First-principles data

1. rhombohedral LiAgFeNi3O8 [#160]: DFT-PBEsol average volume per atom 9.9 Å³/atom
2. cubic barium stannate [#221]: DFT-PBE lattice parameter along the a axis 4.185 Å, theoretical density 6.888 g/cm³, mean nearest-neighbour (NN) spacing 2.266 Å, minimum first-shell distance around Sn 2.092 Å, distance from tin to the furthest atom in its first coordination sphere 2.092 Å [observed: a = 4.1 Å (perovskite), density 7.23 g/cm³ (cubic perovskite, calculated from measured lattice constant)]
3. Ag5NiSn2 [Pmmn], -1.6% biaxial strain in the (100) plane: DFT-PBEsol distance from silver to the furthest atom in its first coordination sphere 3.020 Å, strain along the (100) plane normal 1.755 %
4. tetragonal Na-Au compound Na2Au [#140]: rSCAN (remark: doubtful) N(E) within ~0.2 eV of EF 0.306 states/eV per atom
5. BiSbTe3, sheet, +4.5% biaxial strain in its plane: DFT-HSE06 theoretical energy gap 0.77 eV
6. rhombohedral ordered Hg0.5Zn0.5Te [#160]: Stillinger-Weber (force field) Voigt–Reuss–Hill shear modulus 17.09 GPa, Hill Young's modulus EH 45.82 GPa, elastic stiffness c11 78.08 GPa, elastic stiffness c12 38.24 GPa, elastic stiffness c13 32.88 GPa, elastic stiffness c33 69.31 GPa
7. Na2H2AsI [Pm]: MACE-MPA-0 (machine-learned potential) (remark: doubtful: it relaxed to a cell whose proportions differ from the given one's by over 8%; without LO-TO splitting) highest optical phonon frequency at Γ 2075 cm-1
8. MnFe2 [P-3m1], -0.75% biaxial strain in the (0001) plane: MACE-MPA-0 (machine-learned potential) average volume per atom 10.9 Å³/atom